a learned potential, harmonic, on a structure that the potential relaxed and DFT didn't predicts that Os2Au3Al3 (space group No. 123) has a lowest zone-center optical phonon frequency (MLIP, imaginary shown as negative) of 55 1/cm, a ML-potential frequency of the top Gamma-point phonon excluding the LO shift of 363 1/cm, a phonon ω_min over cell-doubling q (ML potential, < 0 if imaginary) of 28 1/cm, a frequency of the most unstable phonon mode with a machine-learned interatomic potential (negative, or 0 if all modes are stable) of 0 1/cm, a MLIP maximum phonon frequency of 367 1/cm and an average phonon frequency from a machine-learning interatomic potential of 182 1/cm.
a learned potential, harmonic, on a structure that the potential relaxed and DFT didn't gives Sb2SiO5 (space group No. 15) a lowest zone-center optical phonon frequency (MLIP, imaginary shown as negative) of 27 1/cm, a ML-potential frequency of the top Gamma-point phonon excluding the LO shift of 1085 1/cm, a phonon ω_min over cell-doubling q (ML potential, < 0 if imaginary) of 20 1/cm and a MLIP maximum phonon frequency of 1116 1/cm.
PET-MAD, harmonic (on a structure that the potential relaxed and DFT didn't) predicts that Ba2PdCd (space group No. 38) has a lowest zone-center optical phonon frequency (MLIP, imaginary shown as negative) of 53 1/cm, a ML-potential frequency of the top Gamma-point phonon excluding the LO shift of 127 1/cm, a phonon ω_min over cell-doubling q (ML potential, < 0 if imaginary) of 24 1/cm, a frequency of the most unstable phonon mode with a machine-learned interatomic potential (negative, or 0 if all modes are stable) of 0 1/cm, a MLIP maximum phonon frequency of 127 1/cm and an average phonon frequency from a machine-learning interatomic potential of 73 1/cm.
a learned potential, harmonic, on a structure that the potential relaxed and DFT didn't gives LaIrGe (space group No. 109) (element: Ge) a lowest zone-center optical phonon frequency (MLIP, imaginary shown as negative) of 42 1/cm, a ML-potential frequency of the top Gamma-point phonon excluding the LO shift of 249 1/cm, a phonon ω_min over cell-doubling q (ML potential, < 0 if imaginary) of 27 1/cm, a frequency of the most unstable phonon mode with a machine-learned interatomic potential (negative, or 0 if all modes are stable) of 0 1/cm, a MLIP maximum phonon frequency of 250 1/cm and an average phonon frequency from a machine-learning interatomic potential of 123 1/cm.
a learned potential, harmonic, on a structure that the potential relaxed and DFT didn't predicts that ZnBeGe2N4 (space group Pc) (element: Ge) has a lowest zone-center optical phonon frequency (MLIP, imaginary shown as negative) of 146 1/cm, a ML-potential frequency of the top Gamma-point phonon excluding the LO shift of 834 1/cm, a phonon ω_min over cell-doubling q (ML potential, < 0 if imaginary) of 113 1/cm, a frequency of the most unstable phonon mode with a machine-learned interatomic potential (negative, or 0 if all modes are stable) of 0 1/cm, a MLIP maximum phonon frequency of 932 1/cm and an average phonon frequency from a machine-learning interatomic potential of 486 1/cm.
PET-MAD, harmonic, on a structure that the potential relaxed and DFT didn't predicts that KNa2PO4 (space group No. 121) (element: Na) has a lowest zone-center optical phonon frequency (MLIP, imaginary shown as negative) of 127 1/cm, a ML-potential frequency of the top Gamma-point phonon excluding the LO shift of 980 1/cm, a phonon ω_min over cell-doubling q (ML potential, < 0 if imaginary) of 9 1/cm, a frequency of the most unstable phonon mode with a machine-learned interatomic potential (negative, or 0 if all modes are stable) of 0 1/cm, a MLIP maximum phonon frequency of 1047 1/cm and an average phonon frequency from a machine-learning interatomic potential of 376 1/cm.
a learned potential, harmonic, on a structure that the potential relaxed and DFT didn't predicts that RbNaTl2Se4 (space group No. 97) (element: Na) has a lowest zone-center optical phonon frequency (MLIP, imaginary shown as negative) of -21 1/cm, a ML-potential frequency of the top Gamma-point phonon excluding the LO shift of 205 1/cm, a phonon ω_min over cell-doubling q (ML potential, < 0 if imaginary) of -27 1/cm, a frequency of the most unstable phonon mode with a machine-learned interatomic potential (negative, or 0 if all modes are stable) of -27 1/cm and a MLIP maximum phonon frequency of 205 1/cm.
a learned potential, harmonic, on a structure that the potential relaxed and DFT didn't gives LaCN2F (space group No. 194) a lowest zone-center optical phonon frequency (MLIP, imaginary shown as negative) of 18 1/cm, a ML-potential frequency of the top Gamma-point phonon excluding the LO shift of 2184 1/cm, a phonon ω_min over cell-doubling q (ML potential, < 0 if imaginary) of -71 1/cm, a frequency of the most unstable phonon mode with a machine-learned interatomic potential (negative, or 0 if all modes are stable) of -79 1/cm and a MLIP maximum phonon frequency of 2203 1/cm.
a learned potential, harmonic, on a structure that the potential relaxed and DFT didn't gives RuRhSn (space group Pnma) (element: Sn) a lowest zone-center optical phonon frequency (MLIP, imaginary shown as negative) of 76 1/cm, a ML-potential frequency of the top Gamma-point phonon excluding the LO shift of 244 1/cm, a phonon ω_min over cell-doubling q (ML potential, < 0 if imaginary) of 43 1/cm, a frequency of the most unstable phonon mode with a machine-learned interatomic potential (negative, or 0 if all modes are stable) of 0 1/cm, a MLIP maximum phonon frequency of 249 1/cm and an average phonon frequency from a machine-learning interatomic potential of 156 1/cm.
a learned potential, harmonic, on a structure that the potential relaxed and DFT didn't gives sodium orthophosphate (space group No. 62) a lowest zone-center optical phonon frequency (MLIP, imaginary shown as negative) of 63 1/cm, a ML-potential frequency of the top Gamma-point phonon excluding the LO shift of 1109 1/cm, a phonon ω_min over cell-doubling q (ML potential, < 0 if imaginary) of 48 1/cm, a MLIP maximum phonon frequency of 1134 1/cm, an average phonon frequency from a machine-learning interatomic potential of 392 1/cm and an upper edge divided by lower edge of the lowest-frequency gap in the phonon spectrum computed with a machine-learning force field (1 without a gap) of 1.26.
a learned potential, harmonic, on a structure that the potential relaxed and DFT didn't predicts that Zn2AlSbN4 (space group No. 7) (element: Sb) has a lowest zone-center optical phonon frequency (MLIP, imaginary shown as negative) of 114 1/cm, a ML-potential frequency of the top Gamma-point phonon excluding the LO shift of 774 1/cm, a phonon ω_min over cell-doubling q (ML potential, < 0 if imaginary) of 91 1/cm, a frequency of the most unstable phonon mode with a machine-learned interatomic potential (negative, or 0 if all modes are stable) of 0 1/cm, a MLIP maximum phonon frequency of 841 1/cm and an average phonon frequency from a machine-learning interatomic potential of 417 1/cm.
a learned potential, harmonic, on a structure that the potential relaxed and DFT didn't predicts that hafnium trihydride (space group No. 223) has a lowest zone-center optical phonon frequency (MLIP, imaginary shown as negative) of 149 1/cm, a ML-potential frequency of the top Gamma-point phonon excluding the LO shift of 1456 1/cm, a phonon ω_min over cell-doubling q (ML potential, < 0 if imaginary) of -53 1/cm, a frequency of the most unstable phonon mode with a machine-learned interatomic potential (negative, or 0 if all modes are stable) of -53 1/cm and a MLIP maximum phonon frequency of 1456 1/cm.
PET-MAD, harmonic, on a structure that the potential relaxed and DFT didn't predicts that Hf3ZnC2 (space group No. 164) has a lowest zone-center optical phonon frequency (MLIP, imaginary shown as negative) of 93 1/cm, a ML-potential frequency of the top Gamma-point phonon excluding the LO shift of 588 1/cm, a phonon ω_min over cell-doubling q (ML potential, < 0 if imaginary) of 37 1/cm, a frequency of the most unstable phonon mode with a machine-learned interatomic potential (negative, or 0 if all modes are stable) of 0 1/cm, a MLIP maximum phonon frequency of 644 1/cm and an average phonon frequency from a machine-learning interatomic potential of 275 1/cm.
a learned potential, harmonic, on a structure that the potential relaxed and DFT didn't gives NiIr2Be3 (space group No. 63) (element: Ni) a lowest zone-center optical phonon frequency (MLIP, imaginary shown as negative) of 98 1/cm, a ML-potential frequency of the top Gamma-point phonon excluding the LO shift of 541 1/cm, a phonon ω_min over cell-doubling q (ML potential, < 0 if imaginary) of 75 1/cm, a frequency of the most unstable phonon mode with a machine-learned interatomic potential (negative, or 0 if all modes are stable) of 0 1/cm, a MLIP maximum phonon frequency of 551 1/cm and an average phonon frequency from a machine-learning interatomic potential of 313 1/cm.
a learned potential, harmonic, on a structure that the potential relaxed and DFT didn't predicts that WO(SeO3)2 (space group No. 1) has a lowest zone-center optical phonon frequency (MLIP, imaginary shown as negative) of 71 1/cm, a ML-potential frequency of the top Gamma-point phonon excluding the LO shift of 983 1/cm, a phonon ω_min over cell-doubling q (ML potential, < 0 if imaginary) of -32 1/cm, a frequency of the most unstable phonon mode with a machine-learned interatomic potential (negative, or 0 if all modes are stable) of -32 1/cm and a MLIP maximum phonon frequency of 1050 1/cm.
a learned potential, harmonic, on a structure that the potential relaxed and DFT didn't gives Li6ZnTe4 (space group No. 186) a lowest zone-center optical phonon frequency (MLIP, imaginary shown as negative) of 30 1/cm, a ML-potential frequency of the top Gamma-point phonon excluding the LO shift of 380 1/cm, a phonon ω_min over cell-doubling q (ML potential, < 0 if imaginary) of 17 1/cm, a frequency of the most unstable phonon mode with a machine-learned interatomic potential (negative, or 0 if all modes are stable) of 0 1/cm, a MLIP maximum phonon frequency of 391 1/cm and an average phonon frequency from a machine-learning interatomic potential of 178 1/cm.
a learned potential, harmonic, on a structure that the potential relaxed and DFT didn't predicts that ψ-Au3In2 has a lowest zone-center optical phonon frequency (MLIP, imaginary shown as negative) of 51 1/cm, a ML-potential frequency of the top Gamma-point phonon excluding the LO shift of 171 1/cm, a phonon ω_min over cell-doubling q (ML potential, < 0 if imaginary) of -21 1/cm, a frequency of the most unstable phonon mode with a machine-learned interatomic potential (negative, or 0 if all modes are stable) of -21 1/cm and a MLIP maximum phonon frequency of 176 1/cm.
a learned potential, harmonic, on a structure that the potential relaxed and DFT didn't gives lanthanum rhodium oxide (space group No. 62) a lowest zone-center optical phonon frequency (MLIP, imaginary shown as negative) of 91 1/cm, a ML-potential frequency of the top Gamma-point phonon excluding the LO shift of 671 1/cm, a phonon ω_min over cell-doubling q (ML potential, < 0 if imaginary) of 57 1/cm, a frequency of the most unstable phonon mode with a machine-learned interatomic potential (negative, or 0 if all modes are stable) of 0 1/cm, a MLIP maximum phonon frequency of 683 1/cm and an average phonon frequency from a machine-learning interatomic potential of 340 1/cm.
a learned potential, harmonic, on a structure that the potential relaxed and DFT didn't gives Li4BH4Cl3 (space group No. 81) a lowest zone-center optical phonon frequency (MLIP, imaginary shown as negative) of -202 1/cm, a ML-potential frequency of the top Gamma-point phonon excluding the LO shift of 2492 1/cm, a phonon ω_min over cell-doubling q (ML potential, < 0 if imaginary) of -198 1/cm, a frequency of the most unstable phonon mode with a machine-learned interatomic potential (negative, or 0 if all modes are stable) of -202 1/cm and a MLIP maximum phonon frequency of 2498 1/cm.
a learned potential, harmonic, on a structure that the potential relaxed and DFT didn't predicts that Hf3Ni3Sb4 (space group No. 220) (element: Sb) has a lowest zone-center optical phonon frequency (MLIP, imaginary shown as negative) of 77 1/cm, a ML-potential frequency of the top Gamma-point phonon excluding the LO shift of 294 1/cm, a phonon ω_min over cell-doubling q (ML potential, < 0 if imaginary) of 59 1/cm, a frequency of the most unstable phonon mode with a machine-learned interatomic potential (negative, or 0 if all modes are stable) of 0 1/cm, a MLIP maximum phonon frequency of 294 1/cm and an average phonon frequency from a machine-learning interatomic potential of 156 1/cm.
a learned potential, harmonic, on a structure that the potential relaxed and DFT didn't gives KNaCl2 (space group No. 74) (element: Na) a lowest zone-center optical phonon frequency (MLIP, imaginary shown as negative) of 48 1/cm, a ML-potential frequency of the top Gamma-point phonon excluding the LO shift of 213 1/cm, a phonon ω_min over cell-doubling q (ML potential, < 0 if imaginary) of 27 1/cm, a frequency of the most unstable phonon mode with a machine-learned interatomic potential (negative, or 0 if all modes are stable) of 0 1/cm, a MLIP maximum phonon frequency of 253 1/cm and an average phonon frequency from a machine-learning interatomic potential of 129 1/cm.
PET-MAD, harmonic (on a structure that the potential relaxed and DFT didn't) predicts that RbBa3Bi2H (space group Imm2) (element: Ba) has a lowest zone-center optical phonon frequency (MLIP, imaginary shown as negative) of 40 1/cm, a ML-potential frequency of the top Gamma-point phonon excluding the LO shift of 875 1/cm, a phonon ω_min over cell-doubling q (ML potential, < 0 if imaginary) of 21 1/cm, a frequency of the most unstable phonon mode with a machine-learned interatomic potential (negative, or 0 if all modes are stable) of 0 1/cm, a MLIP maximum phonon frequency of 941 1/cm and an average phonon frequency from a machine-learning interatomic potential of 162 1/cm.
a learned potential, harmonic, on a structure that the potential relaxed and DFT didn't gives Li6Ba2Au (space group P4mm) (element: Ba) a lowest zone-center optical phonon frequency (MLIP, imaginary shown as negative) of 32 1/cm, a ML-potential frequency of the top Gamma-point phonon excluding the LO shift of 346 1/cm, a phonon ω_min over cell-doubling q (ML potential, < 0 if imaginary) of -57 1/cm, a frequency of the most unstable phonon mode with a machine-learned interatomic potential (negative, or 0 if all modes are stable) of -57 1/cm and a MLIP maximum phonon frequency of 360 1/cm.
PET-OMat, harmonic, on a structure that the potential relaxed and DFT didn't predicts that Na2NiIrH6 (space group Fm-3m) (element: H) has a lowest zone-center optical phonon frequency (MLIP, imaginary shown as negative) of 200 1/cm, a ML-potential frequency of the top Gamma-point phonon excluding the LO shift of 1728 1/cm, a phonon ω_min over cell-doubling q (ML potential, < 0 if imaginary) of 90 1/cm, a frequency of the most unstable phonon mode with a machine-learned interatomic potential (negative, or 0 if all modes are stable) of 0 1/cm, a MLIP maximum phonon frequency of 1728 1/cm and an average phonon frequency from a machine-learning interatomic potential of 642 1/cm.